Computed values

hybrid DFT (HSE06) predicts that Bi2SrS4 [#166] has a computed min. direct gap of 1.75 eV and a computed E_gap with SO coupling of 1.10 eV.
hybrid DFT (HSE06) predicts that Zn2(SO4)S [P21] has a computed min. direct gap of 4.91 eV.